DFT results

| Formula | System | Functional | Remark | Equilibrium charge state for E_F = E_VBM of a-La2O3 [e] | Stable defect charge for the Fermi level at the bottom of the conduction band of amorphous La2O3 [e] |
|---|---|---|---|---|---|
| near-interface oxygen vacancy in a-La2O3/a-SiO2 | 0.3 Å into the amorphous SiO2 from interface 1, at a site bonded to 2 La + 1 Si | HISS | one site in one model; shallow levels aren't counted | 2 | 0.00 |